Computed values

| Formula | Space group | System | Functional | Remark | Result | observed |
|---|---|---|---|---|---|---|
| monoclinic NbMoSe2S2 | Pm | superlattice, 2/2 stacking | r2SCAN+D3(BJ) | - | mean interatomic distance between sulfur and its 3 nearest neighbouring atoms 2.446 Å; mean interatomic distance between selenium and its 3 nearest neighbouring atoms 2.549 Å | - |
| monoclinic Si6GeCSn4 | Pm | superlattice, 1/1 stacking | MACE-MPA-0 (machine-learned potential) | doubtful: it relaxed to a cell whose proportions differ from the given one's by over 8% | volume per atom 22.4 Å³/atom | - |
| Zr3O | P6322 | - | revTPSS | doubtful: it includes the strain energy of another functional's geometry | ΔHf -1.46 eV atom⁻¹ | - |
| LiAlPBr | P63mc | - | GGA-PBEsol | - | volume per atom 24.1 Å³/atom | - |
| orthorhombic PdRuFe4 | Cmme | superlattice, 2/2 stacking | GGA-PBE | doubtful | magnetization M 1.89 μB per atom | - |
| VTe2 | - | 2D sheet, bilayer, 180° twist, Te above a hollow site | LDA | - | magnetization M 0.25 μB per atom | - |
| hexagonal MgPtHgSi | P6_3mc | - | WC | doubtful | density of states within about 0.4 eV of the Fermi energy 0.386 states/eV per atom | - |
| NiB | Cmcm | - | GGA-PBEsol | - | a-axis lattice constant 2.891 Å; b-axis lattice constant 7.310 Å; unit-cell edge length c 2.970 Å; mass per unit volume 7.356 g/cm3; mean nearest-neighbour distance 1.936 Å; mean interatomic distance between boron and its 2 nearest neighbouring atoms 1.788 Å | a = 2.93 Å (oC8, on the paper's own axes), density 7.13 g/cm³ (CrB type) |
| monoclinic AlGaNP | Pm | superlattice, 3/3 stacking | GGA-PBE | - | average nearest-neighbor distance for aluminum atoms 1.963 Å; average nearest-neighbor distance for gallium atoms 2.051 Å | - |
| dhcp Pd | - | - | GGA-PBE | - | mass per unit volume 11.49 g/cm3; mean nearest-neighbour distance 2.786 Å; a-axis lattice constant 2.786 Å; unit-cell edge length c 9.157 Å; mean interatomic distance between palladium and its 12 nearest neighbouring atoms 2.792 Å | Pd (Fm-3m): density 12.02 g/cm³ (at STP) |
| trigonal HgZnSSe | P3m1 | - | PET-OMAD-S (machine-learned potential) | - | volume per atom 23.8 Å³/atom | - |
| ZrSSe | - | 2D sheet, bilayer, one layer rotated by 180°, Se directly above S | r²SCAN | doubtful | ionisation energy 5.91 eV | - |
| monoclinic MgZnCd2O4 | Cm | superlattice, 1/1 stacking | MACE-MPA-0 (machine-learned potential) | - | B0 100 GPa | - |
| BaSrHfZrO6 | P4mm | 1 + 1 superlattice | GGA-PBE | - | mass per unit volume 6.679 g/cm3; mean nearest-neighbour distance 2.253 Å; a-axis lattice constant 4.187 Å; unit-cell edge length c 8.376 Å; mean interatomic distance between zirconium and its 6 nearest neighbouring atoms 2.099 Å; mean interatomic distance between hafnium and its 6 nearest neighbouring atoms 2.089 Å | - |
| MoSTe | - | sheet, two layers, parallel, Te over S | r2SCAN+D3(BJ) | doubtful | WF 6.01 eV | - |
| hexagonal SrPtAs | P6_3/mmc | - | PET-OMAD-S (machine-learned potential) | - | volume per atom 23.2 Å³/atom | - |
| orthorhombic Nb2Re | Fmmm | - | TPSS | - | density of states within about 0.4 eV of the Fermi energy 0.628 states/eV per atom | - |
| tetragonal SrO2 | I4/mmm | - | rSCAN | - | directional harmonic mean hole mass ⟨1/mh*⟩⁻¹ 2.384 m_0 | - |
| Ba2NbTiO6 | P4/mmm | - | SevenNet-0 (machine-learned potential) | - | ΔHf -2.97 eV atom⁻¹ | - |
| zinc-blende AlSb | - | - | r²SCAN | - | ΔHf -0.26 eV atom⁻¹ | formation enthalpy -50.4 kJ/mol (298 K) |
| Sb2SeTe2 | - | 2D sheet | r2SCAN+D3(BJ) | doubtful | CBM depth below vacuum 4.58 eV | - |
| monoclinic Cd3SSeTe | Cm | - | vdW-DF-cx | doubtful | directional harmonic mean hole mass ⟨1/mh*⟩⁻¹ 0.168 m_0 | - |
| orthorhombic Mo4NiPtAg2 | Pmm2 | superlattice, 2/2 stacking | GGA-PBEsol | - | volume per atom 14.8 Å³/atom | - |
| LaYAl2O6 | R-3 | 2 + 2 superlattice | GGA-PBEsol | - | conduction-band effective mass 1.69 m_0 | - |